| Formula | Space group | Case | Theory | Volume per atom [Å³/atom] |
|---|---|---|---|---|
| Cd2SiTe4 | No. 121 | - | r2SCAN+D3(BJ)-ATM | 34.1 |
| CsK2Br3 | Immm | at 6 GPa | LAK | 32.3 |
| CsMg4PAs2 | P4/mmm | +2% biaxial strain in the (100) plane | vdW-DF3-opt1 | 26.4 |
| BaAsF | No. 63 | +1% (001) biaxial strain | PET-MAD-S 1.6 (machine-learned potential) | 24.2 |